First-principles data

Compound & Space group & Case & Method & Result \\
\hline
Cu1 Ga1 K2 P2 & No. 72 & - & r²SCAN+rVV10 & volume 21.4 Å³ per atom \\
O8 Ta1 Th2 Y1 & No. 13 & - & a calculation of effective masses (r²SCAN on HSE06's structure, without spin-orbit coupling) & separation ΔE between the top valence band and the next lower band at the hole band edge 0.42 eV; smallest vertical gap to the next band up among states near the conduction band edge 0.00 eV; minimum splitting between the top two valence bands near the VBM 0.28 eV; energy separation between the CBM and the opposite-spin conduction band edge 0.00 eV; magnitude of the exchange splitting of the valence band edge 0.00 eV \\
K2Ga2As2O7 & P-31c & - & r²SCAN+rVV10 & mass density 3.76 g/cm^3; energy above the convex hull of competing phases 78 meV atom⁻¹; cohesive energy 4.41 eV/atom \\
Ge7Sb2Se10 & Cm & - & rev-vdW-DF2 & net magnetic moment μ 0.00 Bohr magnetons per atom \\
TlPb2SbTe4 & Cmmm & - & r²SCAN, of the electrons alone & double refraction 0.104; refr. index 5.183 \\
B4 Hf1 Ti2 & No. 71 & - & r²SCAN & ρ(300 K) for 8 nm × 8 nm wire from r2SCAN 15.8 μΩ·cm \\
Ce1 Li1 N1 O1 & No. 129 & no spin & r²SCAN+rVV10 & ΔH_f -1.91 eV/atom \\
Ge2 La1 Ru2 & No. 139 & - & r²SCAN & net magnetic moment μ 0.00 Bohr magnetons per atom \\
Be2 Cu1 Pt1 & No. 123 & - & r²SCAN & logarithmic moment ω_log of the Eliashberg spectral function at the r2SCAN level 15.1 meV; defect-free London length λ_L with the r2SCAN functional 32 nm; clean-limit coherence length (r2SCAN) 292 nm; spread of SC gap Δ(k) over the FS, r2SCAN 55 %; λ⟨ω²⟩ (r2SCAN) 419 meV² \\
Au1 Br1 Cl2 Cs1 & No. 139 & - & r²SCAN+rVV10 & computed Kane energy at the minimum direct band gap 2.95 eV \\
Li1 Pb3 Pt2 & No. 160 & - & r²SCAN & volume 23.5 Å³ per atom \\
Cu1 Ge1 P2 & No. 115 & - & linear response in PBEsol & λ_ep 0.31 \\